Computed values

NaLiAu (space group Imma) | r2SCAN | electrical resistivity of a square nanowire 8 nm wide at 300 K (r2SCAN): 12.4 μΩ-cm
bromine azide (space group Pm, no. 6) | r2SCAN | calculated electronic band gap: 1.81 eV
Ba3SrIrPt3 (space group P63/mmc) | r²SCAN+rVV10 | net magnetic moment μ: 0.00 μB per atom
BaIrIn2Pb2 (space group Pmma) | r²SCAN, from the optical spectrum | free-carrier plasma frequency ω$_{p}$: 3.02 eV